Simulation summary

| Crystal | Symmetry | System | Functional | Remark | Result |
|---|---|---|---|---|---|
| WTi<sub>3</sub>O<sub>8</sub> | Immm | under biaxial strain of -1.2% in the (001) plane | r2SCAN meta-GGA | - | mean atomic volume 10.5 Å³ per atom |
| LuFeNO | P4/mmm | ↑↑ spin arrangement | DFT-LDA | - | net spin moment 0.93 μB per atom |
| Hf<sub>3</sub>InO | Cmcm | under biaxial strain of -3% in the (001) plane | r2SCAN meta-GGA | - | lattice constant a 3.166 Å; b 11.15 Å; c 9.631 Å; theoretical density 13.02 g/cm³; average nearest-neighbor distance 2.368 Å; min. In–1NN distance 2.946 Å |
| Ga<sub>7</sub>AlTe<sub>2</sub>Se<sub>6</sub> | P3m1 | - | r2SCAN+D3(BJ) | - | lattice constant a 3.836 Å; c 32.55 Å; theoretical density 4.980 g/cm³; average nearest-neighbor distance 2.474 Å; min. Te–1NN distance 2.600 Å; maximum first-shell bond length around tellurium 2.602 Å |
| Cs<sub>2</sub>MgCdAg<sub>2</sub>S<sub>4</sub> | C222 | - | HSE06 hybrid DFT | - | calculated E<sub>g</sub> 3.28 eV |
| LiLuCl4 | I41/a | +1.2% biaxial strain in the (100) plane | GGA-PBEsol | - | energy relative to the unstrained structure 0.948 meV/atom; half-trace of the in-plane stress tensor (compression negative) 0.811 GPa |
| Ru<sub>2</sub>NiCu<sub>5</sub> | P3m1 | - | GGA-PBEsol | - | enthalpy of formation 0.16 eV per atom |
| Ag<sub>4</sub>CuIn | F-43m | - | r2SCAN meta-GGA | - | calculated E<sub>g</sub> 0.00 eV |
| Y4CPb2 | I4/mmm | - | GGA-PBEsol | - | lowest optical-branch frequency at the BZ center (negative for an imaginary mode) 64.26 cm^-1 |
| VPdSi | Pnma | - | GGA-PBEsol | - | DOS within ~0.4 eV of E<sub>F</sub> 0.853 states/eV per atom; spin polarisation in the vicinity of the Fermi level 17.87 %; maximum local spin moment 0.454 μB |
| W<sub>2</sub>RuCo<sub>2</sub>Si<sub>4</sub> | P3m1 | - | GGA-PBEsol | - | single-crystal elastic constant C33 369.7 GPa; single-crystal elastic constant C44 79.60 GPa; VRH Poisson's ratio 0.319; longitudinal sound speed in the polycrystalline material 6.093 km s⁻¹; speed of sound (shear waves, polycrystal) 3.141 km s⁻¹; θ<sub>D</sub> from elastic constants 431.5 K |
| Pt<sub>2</sub>Ge<sub>3</sub> | P-3m1 | - | GGA-PBEsol | without LO-TO splitting | highest phonon wavenumber at q = 0 (without LO–TO splitting) 200 cm^-1 |